Compound	Space group	Theory	Calculated smallest direct band-gap energy E<sub>g</sub>,dir [eV]	Crystal density [g/cc]	Energy above the convex hull of competing phases [meV/atom]
triclinic Ni<sub>5</sub>MnTi<sub>2</sub>O<sub>12</sub>	P1	r²SCANh	2.01	5.53	33